Si3H8 adsorbed on Ni/Si-terminated NiSi(111) by detailed balance with unit sticking on optB88-vdW//rev-vdW-DF2 (remark: the same calculation in rev-vdW-DF2 missed its lab check on binding energies; some starts fell apart, so it may be short-lived) → log10 k_des (s⁻¹) at 200 °C 9.8, log10 k_des (s⁻¹) at 300 °C 10.9, log10 k_des (s⁻¹) at 400 °C 11.7
Al(C₂H₅)₂I adsorbed on the (110) facet of Al₃Ta with Al as the terminating layer by detailed balance with unit sticking on optB88-vdW//rev-vdW-DF2 (remark: the same calculation in rev-vdW-DF2 missed its lab check on binding energies; some starts fell apart, so it may be short-lived) → log10 k_des (s⁻¹) at 200 °C 0.2, log10 k_des (s⁻¹) at 300 °C 3.4, log10 k_des (s⁻¹) at 400 °C 5.6
SiCl4 adsorbed on Mo(110) by detailed balance with unit sticking on r2SCAN+rVV10//rev-vdW-DF2 (remark: the same calculation in rev-vdW-DF2 missed its lab check on binding energies) → log10 k_des (s⁻¹) at 200 °C 8.2, log10 k_des (s⁻¹) at 300 °C 9.5, log10 k_des (s⁻¹) at 400 °C 10.3
C₂H₂ adsorbed at the (011) face of PtSi with Si termination (axis convention b < a < c) by detailed balance with unit sticking on optB88-vdW//rev-vdW-DF2 (remark: the same calculation in rev-vdW-DF2 missed its lab check on binding energies) → log10 k_des (s⁻¹) at 200 °C -6.4, log10 k_des (s⁻¹) at 300 °C -2.3, log10 k_des (s⁻¹) at 400 °C 0.5
SiH₃Cl adsorbed on Ni-terminated δ-Ni₂Si(100) (axes b < a < c) by detailed balance with unit sticking on RPBE//rev-vdW-DF2 (remark: the same calculation in rev-vdW-DF2 missed its lab check on binding energies) → log10 k_des (s⁻¹) at 200 °C 5.8, log10 k_des (s⁻¹) at 300 °C 7.7, log10 k_des (s⁻¹) at 400 °C 9.0
HCN/Ru(101̄5) adsorption system by detailed balance with unit sticking on optB88-vdW//rev-vdW-DF2 (remark: the same calculation in rev-vdW-DF2 missed its lab check on binding energies) → log10 k_des (s⁻¹) at 200 °C -9.2, log10 k_des (s⁻¹) at 300 °C -4.6, log10 k_des (s⁻¹) at 400 °C -1.4
cyclo[CH2CH2CH2CH2CH2] adsorbed on Al/Sc-terminated Al3Sc(111) by detailed balance with unit sticking on r2SCAN+rVV10//rev-vdW-DF2 (remark: the same calculation in rev-vdW-DF2 missed its lab check on binding energies) → log10 k_des (s⁻¹) at 200 °C 11.5, log10 k_des (s⁻¹) at 300 °C 12.3, log10 k_des (s⁻¹) at 400 °C 12.8
CuI adsorbed on Cu(111) by detailed balance with unit sticking on r2SCAN+rVV10//rev-vdW-DF2 (remark: the same calculation in rev-vdW-DF2 missed its lab check on binding energies) → log10 k_des (s⁻¹) at 200 °C -16.8, log10 k_des (s⁻¹) at 300 °C -11.2, log10 k_des (s⁻¹) at 400 °C -7.2
CO2 adsorbed on N-terminated ε-TaN(10-11) by detailed balance with unit sticking on r2SCAN+rVV10//rev-vdW-DF2 (remark: the same calculation in rev-vdW-DF2 missed its lab check on binding energies) → log10 k_des (s⁻¹) at 200 °C -14.0, log10 k_des (s⁻¹) at 300 °C -8.6, log10 k_des (s⁻¹) at 400 °C -4.8
Ni(CH₂CHCH₂)₂ adsorbed on the (111) facet of NiSi₂ with Si as the terminating layer by detailed balance with unit sticking on RPBE//rev-vdW-DF2 (remark: the same calculation in rev-vdW-DF2 missed its lab check on binding energies) → log10 k_des (s⁻¹) at 200 °C 2.7, log10 k_des (s⁻¹) at 300 °C 5.3, log10 k_des (s⁻¹) at 400 °C 7.2
Si₃H₈ adsorbed on the (101̄2) facet of TaSi₂ with Si as the terminating layer by detailed balance with unit sticking on r2SCAN+rVV10//rev-vdW-DF2 (remark: the same calculation in rev-vdW-DF2 missed its lab check on binding energies; some starts fell apart, so it may be short-lived) → log10 k_des (s⁻¹) at 200 °C 5.5, log10 k_des (s⁻¹) at 300 °C 7.7, log10 k_des (s⁻¹) at 400 °C 9.2
SiFI₃ adsorbed on the (101̄2) facet of NbSi₂ with Si as the terminating layer by detailed balance with unit sticking on rev-vdW-DF2 (remark: this method missed its lab check on binding energies) → log10 k_des (s⁻¹) at 200 °C 9.8, log10 k_des (s⁻¹) at 300 °C 11.0, log10 k_des (s⁻¹) at 400 °C 11.9
Si-terminated TiSi(210) slab with CH₃I adsorbed (bulk axes b < c < a) by detailed balance with unit sticking on optB88-vdW//rev-vdW-DF2 (remark: the same calculation in rev-vdW-DF2 missed its lab check on binding energies) → log10 k_des (s⁻¹) at 200 °C 5.6, log10 k_des (s⁻¹) at 300 °C 7.2, log10 k_des (s⁻¹) at 400 °C 8.3
CH₂CHCHCO/Rh(211) adsorption system by detailed balance with unit sticking on r2SCAN+rVV10//rev-vdW-DF2 (remark: the same calculation in rev-vdW-DF2 missed its lab check on binding energies; the slab's lower magnetic state isn't used) → log10 k_des (s⁻¹) at 200 °C -19.4, log10 k_des (s⁻¹) at 300 °C -12.6, log10 k_des (s⁻¹) at 400 °C -8.0
adsorbed AlBr₂I on the Al-terminated γ-TiAl(110) surface by detailed balance with unit sticking on optB88-vdW//rev-vdW-DF2 (remark: the same calculation in rev-vdW-DF2 missed its lab check on binding energies) → log10 k_des (s⁻¹) at 200 °C -4.9, log10 k_des (s⁻¹) at 300 °C -1.1, log10 k_des (s⁻¹) at 400 °C 1.6
SiI₃N(CH₃)₂(ads) on hex. MoSi₂(101̄1) (Si-term.) by detailed balance with unit sticking on r2SCAN+rVV10//rev-vdW-DF2 (remark: the same calculation in rev-vdW-DF2 missed its lab check on binding energies) → log10 k_des (s⁻¹) at 200 °C 10.0, log10 k_des (s⁻¹) at 300 °C 11.4, log10 k_des (s⁻¹) at 400 °C 12.4
adsorbed C₂H₄ on Si–Ti-terminated C54-TiSi₂(131) (lattice constants ordered a < b < c) by detailed balance with unit sticking on optB88-vdW//rev-vdW-DF2 (remark: the same calculation in rev-vdW-DF2 missed its lab check on binding energies) → log10 k_des (s⁻¹) at 200 °C 4.0, log10 k_des (s⁻¹) at 300 °C 6.3, log10 k_des (s⁻¹) at 400 °C 7.9
CH4 adsorbed on Al/Rh-terminated RhAl(110) by detailed balance with unit sticking on r2SCAN+rVV10//rev-vdW-DF2 (remark: the same calculation in rev-vdW-DF2 missed its lab check on binding energies) → log10 k_des (s⁻¹) at 200 °C 11.1, log10 k_des (s⁻¹) at 300 °C 11.2, log10 k_des (s⁻¹) at 400 °C 11.2
BH₃/Ni(111) adsorption system by detailed balance with unit sticking on RPBE//rev-vdW-DF2 (remark: the same calculation in rev-vdW-DF2 missed its lab check on binding energies) → log10 k_des (s⁻¹) at 200 °C -0.7, log10 k_des (s⁻¹) at 300 °C 2.3, log10 k_des (s⁻¹) at 400 °C 4.4
SiF₂I₂ adsorbate on Si-terminated RhSi(011) with the MnP structure (lattice axes b < a < c) by detailed balance with unit sticking on rev-vdW-DF2 (remark: this method missed its lab check on binding energies) → log10 k_des (s⁻¹) at 200 °C 10.1, log10 k_des (s⁻¹) at 300 °C 11.2, log10 k_des (s⁻¹) at 400 °C 11.9
Al(CH₃)Cl₂* on Al/Co-terminated CoAl(110) by detailed balance with unit sticking on RPBE//rev-vdW-DF2 (remark: the same calculation in rev-vdW-DF2 missed its lab check on binding energies; some starts fell apart, so it may be short-lived) → log10 k_des (s⁻¹) at 200 °C 9.4, log10 k_des (s⁻¹) at 300 °C 10.7, log10 k_des (s⁻¹) at 400 °C 11.5
HCl* on Co/Si-terminated CoSi(100) by detailed balance with unit sticking on rev-vdW-DF2 (remark: this method missed its lab check on binding energies) → log10 k_des (s⁻¹) at 200 °C 10.0, log10 k_des (s⁻¹) at 300 °C 10.7, log10 k_des (s⁻¹) at 400 °C 11.2
W(110) slab with adsorbed atomic Zn by detailed balance with unit sticking on optB88-vdW//rev-vdW-DF2 (remark: the same calculation in rev-vdW-DF2 missed its lab check on binding energies) → log10 k_des (s⁻¹) at 200 °C -1.2, log10 k_des (s⁻¹) at 300 °C 1.4, log10 k_des (s⁻¹) at 400 °C 3.2
Al(N(CH3)2)2(Me-amd) adsorbed on Al-terminated θ-CuAl2(001), Me-amd: N,N'-dimethylacetamidinate by detailed balance with unit sticking on r2SCAN+rVV10//rev-vdW-DF2 (remark: the same calculation in rev-vdW-DF2 missed its lab check on binding energies) → log10 k_des (s⁻¹) at 200 °C -5.9, log10 k_des (s⁻¹) at 300 °C -0.7, log10 k_des (s⁻¹) at 400 °C 2.9